Computed values

When AlGaIn2N4 (P3m1) (+1% biaxial strain in the (0001) plane, other dimensions held) is calculated with DFT-PBEsol, the mean nearest-neighbor separation is 2.003 Å, the shortest bond length from In to its first coordination sphere is 2.110 Å and the largest In–ligand distance in the first coordination shell is 2.187 Å.
We ran DFT-PBE on a sheet of MoS2 (+1.2% biaxial strain in its plane) and found that its mean nearest-neighbor separation is 2.421 Å, its distance between the outermost atomic planes is 3.101 Å, its shortest bond length from S to its first coordination sphere is 2.421 Å and its largest S–ligand distance in the first coordination shell is 2.421 Å.
When Ag5Ba (P6/mmm) (+1.6% biaxial strain in the (0001) plane, other dimensions held) is calculated with DFT-PBEsol, the mean nearest-neighbor separation is 2.924 Å, the shortest bond length from Ba to its first coordination sphere is 3.363 Å and the largest Ba–ligand distance in the first coordination shell is 3.701 Å.
When an isolated sheet of BiAsSTe2 is calculated with DFT-PBE, the mean nearest-neighbor separation is 2.848 Å, the distance between the outermost atomic planes is 7.030 Å, the a is 4.129 Å and the average distance from the As site to its 6 nearest neighbors is 2.932 Å.
We ran DFT-PBE on Sc2O2S (I4/mmm) (on the lattice of Sc2O2Se) and found that its mean nearest-neighbor separation is 2.296 Å and its average distance from the S site to its 22 nearest neighbors is 3.381 Å.
We ran PBE+D3(BJ) on YOI (P4/nmm) (on the lattice of LaOI) and found that its mean nearest-neighbor separation is 2.688 Å and its average distance from the Y site to its 4 nearest neighbors is 2.294 Å.
When Ge4Si (Imma) (-3% biaxial strain in the (010) plane, other dimensions held) is calculated with DFT-PBEsol, the mean nearest-neighbor separation is 2.371 Å, the shortest bond length from Ge to its first coordination sphere is 2.351 Å and the largest Ge–ligand distance in the first coordination shell is 2.412 Å.
We ran DFT-PBEsol on CdNa (Pmmn) (+2.4% uniaxial strain along [100], other dimensions held) and found that its mean nearest-neighbor separation is 3.153 Å, its shortest bond length from Na to its first coordination sphere is 3.153 Å and its largest Na–ligand distance in the first coordination shell is 3.485 Å.
We ran DFT-PBE on an isolated sheet of ReMo2WTe8 and found that its mean nearest-neighbor separation is 2.708 Å, its distance between the outermost atomic planes is 3.720 Å, its a is 3.517 Å, its cell length b is 12.44 Å and its average distance from the Te site to its 3 nearest neighbors is 2.729 Å.
We ran DFT-PBE on NbTaLi2O6 (R3) (+3% uniaxial strain along [0001], other dimensions held) and found that its mean nearest-neighbor separation is 1.944 Å, its shortest bond length from O to its first coordination sphere is 1.896 Å and its largest O–ligand distance in the first coordination shell is 2.328 Å.
We ran DFT-PBEsol on t-Te (-2.25% uniaxial strain along [11-20], other dimensions held) and found that its mean nearest-neighbor separation is 2.913 Å, its shortest bond length from Te to its first coordination sphere is 2.911 Å and its largest Te–ligand distance in the first coordination shell is 2.917 Å.
When NbZrF6 (Fm-3m) (+3% biaxial strain in the (001) plane, other dimensions held) is calculated with DFT-PBEsol, the mean nearest-neighbor separation is 2.083 Å, the shortest bond length from Zr to its first coordination sphere is 2.056 Å and the largest Zr–ligand distance in the first coordination shell is 2.109 Å.